Simulation summary

TASK gives CaCdOS in P63mc (+1.5% uniaxial strain along [0001]) a hole effective mass (harmonic mean over directions) of 0.650 m_0.